{"formula": "(100) Sc₂Cu₂In surface", "sg": "P4/mbm", "case": "10.7 Å film", "xc": "HSE06", "mean density of states in a window of roughly ±0.2 eV centred on EF [states/eV per atom]": 0.676}
{"formula": "(100) Hf₅N₄ surface", "sg": "I4/m", "case": "7.1 Å film", "xc": "r²SCAN+D3(BJ)", "mean density of states in a window of roughly ±0.2 eV centred on EF [states/eV per atom]": 0.492}